Simulation summary

When reacted HCl (split into Cl (with no bond to the surface) and H (on O)) on hydroxylated α-Al2O3(0001) surface with 5.1 terminal and 5.1 bridging OH groups per nm² (coverage 0.73 per nm²) is calculated with r2SCAN on r2SCAN+rVV10 geometries (remark: other products may be lower), the adsorption-induced vacuum level shift ΔE_vac (relative to the surface without adsorbate) is -0.36 eV.
We ran r2SCAN on r2SCAN+rVV10 geometries on reacted InMe3 (split into C2H6BrIn (with Br from the slab, with no bond to the surface) and CH3 (on Si)) on Br–Si(100)(2×1) with one Si–Br bond per dimer atom (coverage 0.85 per nm²) (remark: other products may be lower) and found that its adsorption-induced vacuum level shift ΔE_vac (relative to the surface without adsorbate) is 0.11 eV.
When intact adsorbed benzotriazole on SiO2(101) (α-cristobalite, OSiMe3: 2.4 nm⁻², OH: 2.4 nm⁻²) (coverage 0.61 per nm²) is calculated with r2SCAN on r2SCAN+rVV10 geometries (remark: one of several forms of this termination), the adsorption-induced vacuum level shift ΔE_vac (relative to the surface without adsorbate) is -0.16 eV.
When the adsorbed product of the step N-SiH2(NEt2)* + NH2 → N-SiH(NH2)(NEt2)* + H (earlier: SiH2(NEt2)2 binds at N-H and loses NEt2 as HNEt2) on β-Si3N4(0001) surface with 6.0 NH2 and 6.0 NH groups per nm² (coverage 0.67 per nm²) is calculated with r2SCAN on r2SCAN+rVV10 geometries (remark: the product may have lower forms), the adsorption-induced vacuum level shift ΔE_vac (relative to the surface without adsorbate) is 0.05 eV.